First-principles data

crystal & symmetry & system & method & remark & result \\
\hline
zinc blende ZnSe & - & Cu$_\text{Zn}$ defect, charge -1, atom: Zn with 4 Se at 2.42 to 2.47 Å, 4.0 Å from the defect & HSE06 ΔSCF on r2SCAN geometries & such values missed their lab check, which had only other elements & Zn 2p core-electron binding energy shift (ΔCEBE) relative to the pristine lattice -0.41 eV \\
monoclinic HfO$_2$ & P2$_1$/c & C$_\text{O}$–Nb$_\text{Hf}$, charge +2, spin 1/2, on the O site with 3 Hf at a mean 2.08 Å, about C1 symmetry, nucleus: O with 3 Hf at 2.05 to 2.11 Å, 2.8 Å from the atom with the most spin & DFT-HSE06 & - & isotropic part of the ¹⁷O hyperfine tensor -7.52 MHz; electron–nuclear dipolar coupling constant T for ¹⁷O (A∥ = A$_{iso}$ + 2T) -2.91 MHz; nuclear quadrupole coupling constant of ¹⁷O -0.81 MHz; electric field gradient asymmetry parameter 0.54; Voronoi spin population of the atom 0.018 electrons; atomic s spin population ρ$_s$ (PAW sphere) 0.001 electrons \\
Ta & P4$_2$/mnm & Pd$_\text{i}$ defect & PBEsol on r2SCAN geometries & not checked against measurements & E$_{sol}$(Pd) vs. bulk Pd 2.45 eV \\
3R-MoS$_2$ & - & H$_\text{S}$ defect, substitutional site 3a, coordination number 3 with Mo ligands, mean bond length at the site 2.40 Å & DD-RSH-CAM & a charge may not be stable; this method missed its lab check & (+1/0) charge transition level above the VBM 0.11 eV; (+1/0) charge transition level below the CBM 1.21 eV \\